RPBE on rescaled r2SCAN geometries gives a free-standing 0.68 nm thick (110) film of Ir in Fm-3m (5 atomic layers, with 9.5 O atoms/nm² adsorbed in an ordered layer on the top face, 300 K, current along [1-10]) (remark: not checked against measurements) a ballistic conductance per width (Fermi level shifted by -0.2 eV) of 10.3 G₀/nm, a ballistic conductance per width (Fermi level shifted by -0.1 eV) of 9.97 G₀/nm, a ballistic conductance per width (Fermi level shifted by +0.1 eV) of 11.9 G₀/nm and a ballistic conductance per width (Fermi level shifted by +0.2 eV) of 14.5 G₀/nm.